DFT results

Within HSE06, the Al-Si pair (Al_Hf–Si_Hf) in HZO [Pc] (polar orthorhombic phase, Hf and Zr in alternate (001) planes, charge 0, spin 1/2, about C1 symmetry, nucleus: O with 1 Al at 1.83 Å and 1 Zr at 2.15 Å, with the most spin) (remark: a lower, rearranged state exists) is found to have a net p-electron spin within the atom's projector augmented-wave sphere of 0.580 electrons.

The Ca-Si pair (Ca_Al–Si_Al) in aluminum nitride (charge +1, spin 1/2, about C1 symmetry, nucleus: N with 4 Al at 1.86 to 1.90 Å, 2.79 Å from the atom with the most spin) was studied in HSE06, where its net p-electron spin within the atom's projector augmented-wave sphere equals 0.041 electrons.

Within HSE06, the vacancy-H pair (V_B–H_i) in cubic boron nitride (charge +1, spin 3/2, about C3v symmetry, nucleus: N with 1 H at 1.03 Å and 3 B at 1.56 Å, 2.78 Å from the atom with the most spin) (remark: a state with opposed spins is lower; not HSE06's ground state) is found to have a net p-electron spin within the atom's projector augmented-wave sphere of 0.066 electrons.

Within HSE06, Si on Hf's site next to Zr on Hf's site in monoclinic HfO2 [P21/c] (charge -1, spin 1/2, about C1 symmetry, nucleus: O with 1 Si at 1.70 Å, 1 Hf at 2.12 Å and 1 Zr at 2.14 Å, 1.7 Å from the atom with the most spin) is found to have a net p-electron spin within the atom's projector augmented-wave sphere of 0.033 electrons.

Within HSE06, the Y-H pair (Y_Hf–H_i) in hafnium silicate [I41/amd] (charge +1, spin 1/2, about C1 symmetry, nucleus: O with 1 Si at 1.68 Å, 1 Hf at 2.18 Å and 1 Y at 2.63 Å, with the most spin) is found to have a net p-electron spin within the atom's projector augmented-wave sphere of 0.490 electrons.

Within HSE06, the Ca-Zr pair (Ca_Ga–Zr_Ga) in beta-gallium(III) oxide (charge +1, spin 1/2, on the Ga site with 6 O at a mean 2.00 Å and the Ga site with 6 O at a mean 2.00 Å, about C1 symmetry, nucleus: O with 2 Ga at 1.91 to 2.07 Å and 1 Ca at 2.29 Å, with the most spin) is found to have a net p-electron spin within the atom's projector augmented-wave sphere of 0.673 electrons.

Within HSE06, Zn on Zr's site in monoclinic ZrO2 [P21/c] (charge -1, spin 1/2, about C1 symmetry, nucleus: O with 3 Zr at 2.15 to 2.24 Å and 1 Zn at 2.34 Å, 2.61 Å from the atom with the most spin) (remark: this charge is never the stable one) is found to have a net p-electron spin within the atom's projector augmented-wave sphere of 0.036 electrons.

Within HSE06, C on N's site next to P on Si's site in Si2N2O [Cmc21] (charge +1, spin 1/2, about C1 symmetry, nucleus: O with 1 P at 1.56 Å and 1 Si at 1.69 Å, 2.63 Å from the atom with the most spin) is found to have a net p-electron spin within the atom's projector augmented-wave sphere of 0.023 electrons.

Within HSE06, the Ga-Ga pair (Ga_Mg–Ga_Mg) in magnesium oxide (charge +1, spin 1/2, about C2v symmetry, nucleus: O with 1 Ga at 2.03 Å and 5 Mg at 2.12 to 2.20 Å, 3.67 Å from the atom with the most spin, mean of 2 alike) (remark: this charge is never the stable one) is found to have a net p-electron spin within the atom's projector augmented-wave sphere of 0.001 electrons.

The H-H pair (H_i–H_i) in theta-aluminum oxide (charge +1, spin 1/2, about C1 symmetry, nucleus: O with 3 Al at 1.77 to 1.87 Å, 2.19 Å from the atom with the most spin) was studied in HSE06 (remark: this charge is never the stable one), where its net p-electron spin within the atom's projector augmented-wave sphere equals 0.036 electrons.

The Ag-Li pair (Ag_Zn–Li_i) in zinc oxide (charge +1, spin 1/2, about Cs symmetry, nucleus: O with 3 Zn at 1.96 to 2.03 Å and 1 Ag at 2.04 Å, 2.04 Å from the atom with the most spin) was studied in HSE06, where its net p-electron spin within the atom's projector augmented-wave sphere equals 0.141 electrons.

Within HSE06, the Ga-Li pair (Ga_Si–Li_i) in quartz (silica) [P3221] (charge -1, spin 1/2, about C1 symmetry, nucleus: O with 1 Si at 1.57 Å and 1 Ga at 1.85 Å, 1.85 Å from the atom with the most spin) (remark: this charge is never the stable one) is found to have a net p-electron spin within the atom's projector augmented-wave sphere of 0.026 electrons.

N on O's site next to a vacancy of Y in cubic Y2O3 [Ia-3] (charge -3, spin 1/2, on the Y site with 6 O at a mean 2.28 Å, about C1 symmetry, nucleus: O with 4 Y at 2.23 to 2.43 Å, 2.87 Å from the atom with the most spin) was studied in HSE06, where its net p-electron spin within the atom's projector augmented-wave sphere equals 0.013 electrons.

Within HSE06, the As-H pair (As_N–H_i) in gallium nitride (charge 0, spin 1/2, about Cs symmetry, nucleus: N with 4 Ga at 1.94 to 1.95 Å, 4.82 Å from the atom with the most spin, mean of 2 alike) (remark: this charge is never the stable one) is found to have a net p-electron spin within the atom's projector augmented-wave sphere of 0.003 electrons.